Simulation summary

Formula & Symmetry & Method & Result \\
\hline
tantalum nickel hydride (Ta$_{4}$NiH$_{5}$) & #22 & r2SCAN & density 13.66 g/cm³; energy above competing phases 66 meV/atom; cohesive energy 4.96 eV/atom; states at Fermi level 0.36 per eV per atom \\
yttrium copper arsenide (Y$_{2}$Cu$_{3}$As$_{4}$) & #129 & r2SCAN+rVV10 & density 6.92 g/cm³; energy above competing phases 75 meV/atom; cohesive energy 4.48 eV/atom; states at Fermi level 0.24 per eV per atom \\
Mn4As2HBr & P-4m2 & r2SCAN & density 4.65 g/cm³; energy above competing phases 182 meV/atom; cohesive energy 3.12 eV/atom \\
magnesium manganese aluminum germanide (MgMn$_{3}$Al$_{2}$Ge$_{2}$) & #115 & r2SCAN & density 5.29 g/cm³; cohesive energy 3.40 eV/atom; states at Fermi level 0.422 per eV per atom \\
barium zinc oxide (BaZnO) & #63 & r2SCAN & density 5.86 g/cm³; energy above competing phases 105 meV/atom; cohesive energy 3.88 eV/atom; states at Fermi level 0.18 per eV per atom \\
Fe-Rh-Pd compound Fe$_{4}$RhPd & #156 & r2SCAN & density 9.16 g/cm³; energy above competing phases 69 meV/atom; cohesive energy 4.78 eV/atom; states at Fermi level 0.93 per eV per atom \\
InGe$_{3}$N$_{3}$ & #14 & r2SCAN & density 5.34 g/cm³; energy above competing phases 171 meV/atom; cohesive energy 4.01 eV/atom \\
Pb$_{2}$PoS & #166 & r2SCAN & density 8.55 g/cm³; energy above competing phases 75 meV/atom; cohesive energy 3.13 eV/atom \\